DFT results

Formula	Space group	Theory	Remark	E_form [eV atom⁻¹]	experiment
CoNi2Al3	#164	r²SCAN	-	-0.60	-
MgHg2Be2Te5	#119	r²SCAN	-	-0.41	-
Cu2ZnPbTe4	Aem2	r²SCAN	-	-0.22	-
MgHg2Te3	#164	PET-OMAD-S (machine-learned potential)	-	-0.28	-
Nb7Ru	#139	PET-OMat-S (machine-learned potential)	-	-0.11	-
ZrGe2	P6222	HSE	-	-0.56	-
ordered Mg0.4Cd0.6S0.8Te0.2	#160	HSE	doubtful: it includes the strain energy of another functional's geometry	-0.93	-
CaAg2Se4	#88	optPBE-vdW	-	-0.53	-
ordered Mg0.5Cd0.5Cl	#12	HSE	doubtful: it includes the strain energy of another functional's geometry	-1.34	-
tolbachite (CuCl2)	-	PET-OMat-S (machine-learned potential)	doubtful: it includes the strain energy of another functional's geometry	-0.68	formation enthalpy -220.1 kJ/mol (298 K)
Sn2Ge11Si	R3m	SOGGA	doubtful: it includes the strain energy of another functional's geometry	0.06	-
Ba2Ag4Sn3Pb	#115	GGA-PBEsol	-	-0.40	-
Ca3Fe2CuO8	#47	r²SCAN	-	-2.16	-
ScPd2Sb	#194	r²SCAN+SOC	-	-0.83	-
Sc2CoAlGe	#12	HSE	-	-0.59	-
MgSnBr6	#148	DFT-LDA	doubtful: it includes the strain energy of another functional's geometry	-1.20	-